a cubic PbS (100)/wurtzite-stannite Cu$_{2}$HgSiSe$_{4}$ (010) junction was studied in r2SCAN+rVV10 with HSE06 band edges, where its valence-band edge of the film above that of the substrate equals 1.15 eV.
a cubic CuI (110)/tetragonal AlInAs$_{2}$ (112) [zincblende (110)] junction, fit 2 was studied in r2SCAN+rVV10 with dielectric-dependent hybrid r2SCAN band edges (remark: not checked against measurements), where its valence-band edge of the film above that of the substrate equals -0.27 eV and its conduction-band edge of the film above that of the substrate equals 1.07 eV.